DFT results

Formula; Symmetry; Theory; Theoretical band gap [eV]
La2YAlO6; R-3; PBE; 4.3